DFT-PBEsol gives NaAgLi2ZrO4 (Cm) (remark: doubtful: the cell and its end members may not have kept one structure) an E_mix (ref. Na₂Li₂ZrO₄ and Ag₂Li₂ZrO₄, both C2/m) of 3.609 meV/atom.